DFT results

BSi₂P [No. 122] (uniaxially strained by +1.2% along [100]) was studied in PBEsol on HSE06 bands with spin–orbit coupling (remark: doubtful), where its direction-averaged μe at 300 K equals 925.7 cm2/V·s, its electron mobility μe in the loading direction at T = 300 K equals 1340 cm2/V·s, its average μe perpendicular to the stress direction at T = 300 K equals 718.4 cm2/V·s, its Tr(μh)/3 at T = 300 K equals 918.0 cm2/V·s, its hole mobility along the stress direction at 300 K equals 890.8 cm2/V·s and its average hole mobility perpendicular to the stress at 300 K equals 931.6 cm2/V·s.

CdZnSSe [No. 160] was studied in PBEsol on HSE06 bands with spin–orbit coupling, where its direction-averaged μe at 300 K equals 480.3 cm2/V·s, its ab-plane electron mobility μe at T = 300 K equals 467.5 cm2/V·s, its μn (∥ c, T = 300 K) equals 505.9 cm2/V·s, its electron mobility μe in the loading direction at T = 300 K equals 505.9 cm2/V·s, its average μe perpendicular to the stress direction at T = 300 K equals 467.5 cm2/V·s and its Tr(μh)/3 at T = 300 K equals 60.99 cm2/V·s.

KLiTe [No. 187] was studied in PBEsol on HSE06 bands with spin–orbit coupling, where its direction-averaged μe at 300 K equals 84.99 cm2/V·s, its ab-plane electron mobility μe at T = 300 K equals 79.34 cm2/V·s and its μn (∥ c, T = 300 K) equals 96.28 cm2/V·s.

Within PBEsol on HSE06 bands with spin–orbit coupling, TiSi2C3 [P3m1] (at 5 GPa) (remark: doubtful) is found to have a direction-averaged μe at 300 K of 119.9 cm2/V·s, an ab-plane electron mobility μe at T = 300 K of 178.9 cm2/V·s, a μn (∥ c, T = 300 K) of 1.912 cm2/V·s and a mobility of holes parallel to the basal plane at T = 300 K of 125.2 cm2/V·s.

Within PBEsol on HSE06 bands with spin–orbit coupling, NaSnN [No. 186] is found to have a direction-averaged μe at 300 K of 591.4 cm2/V·s, a μn (∥ c, T = 300 K) of 553.1 cm2/V·s, a Tr(μh)/3 at T = 300 K of 58.49 cm2/V·s, a mobility of holes parallel to the basal plane at T = 300 K of 65.33 cm2/V·s and an out-of-plane (c-axis) hole mobility at 300 K of 44.81 cm2/V·s.

ZrRu₂Si [No. 225] (uniaxially strained by -1% along [001]) was studied in PBEsol on HSE06 bands with spin–orbit coupling, where its direction-averaged μe at 300 K equals 73.81 cm2/V·s, its electron mobility μe in the loading direction at T = 300 K equals 12.14 cm2/V·s, its average μe perpendicular to the stress direction at T = 300 K equals 104.6 cm2/V·s, its Tr(μh)/3 at T = 300 K equals 1348 cm2/V·s, its hole mobility along the stress direction at 300 K equals 2175 cm2/V·s and its average hole mobility perpendicular to the stress at 300 K equals 935.2 cm2/V·s.

half-Heusler ZrRuTe was studied in PBEsol on HSE06 bands with spin–orbit coupling, where its direction-averaged μe at 300 K equals 158.7 cm2/V·s and its Tr(μh)/3 at T = 300 K equals 90.31 cm2/V·s.

ScAlN₂ [No. 123] was studied in PBEsol on HSE06 bands with spin–orbit coupling (remark: doubtful: the result may have an error that comes from the set-up or the analysis), where its direction-averaged μe at 300 K equals 439.4 cm2/V·s, its ab-plane electron mobility μe at T = 300 K equals 627.8 cm2/V·s and its μn (∥ c, T = 300 K) equals 62.39 cm2/V·s.